DFT results

formula & system & theory & remark & result \\
\hline
amorphous InGaZnO4 (cooled at 270 K/ps) & O atom (neighbours Ga at 1.80 Å (which has 4 O), Zn at 1.94 Å (4 O), In at 2.12 Å (5 O)), defect-free, quenched sample 2, 1 eV broadening, energy scale calibrated to ZnO's measured peak & LAK with a full core hole on r2SCAN geometries & not checked against measurements; a learned potential made the glass & X-ray absorption cross-section σ at O K-edge peak 1 of 4 0.98 Mb; O K-edge absorption cross section at the 2nd of 4 peaks 0.71 Mb; O K-edge NEXAFS cross section at the 3rd of 4 maxima 0.55 Mb; O K-edge absorption cross section at the 4th of 4 peaks 0.40 Mb \\
(0001) face of alpha-quartz SiO$_{2}$ bearing 9.7 fluorine atoms per square nanometer & etch step (*O)2SiF2 + HF(g) → (*O)SiF3 + *OH (HF breaking the Si-O back bond), 1.44 nm² cell & HSE06-D3(BJ)//r2SCAN+rVV10 & r2SCAN+rVV10 missed its lab check on barriers & reaction barrier measured from the adsorbed initial state 1.23 eV; E(TS) − E(separated reactants) 1.00 eV; reverse barrier 0.97 eV \\